[r2SCAN+rVV10 with HSE06 band edges] ZnTe(110) on cubic ZrO2(110): valence band offset of ZnTe with respect to ZrO2 = 2.58 eV, conduction band offset of ZnTe with respect to ZrO2 = -0.383 eV
[r2SCAN+rVV10 with HSE06 band edges] cubic CuI(110) on rhombohedral Al2O3(0001): valence band offset of CuI with respect to Al2O3 = 2.38 eV, conduction band offset of CuI with respect to Al2O3 = -3.26 eV